With PET-OMat-S (machine-learned potential), we obtain for rhombohedral ZrPtSi2 (#166) a polycrystalline shear modulus in the Voigt-Reuss-Hill approximation of 52.40 GPa, an E_VRH of 140.2 GPa, a C11 of 257.7 GPa, a C12 of 134.9 GPa, a C13 of 97.97 GPa and a C33 of 166.5 GPa.
With r2SCAN+rVV10, we obtain for LiKMoSe4 (I-4) an electron effective mass m* of 2.05 m_e.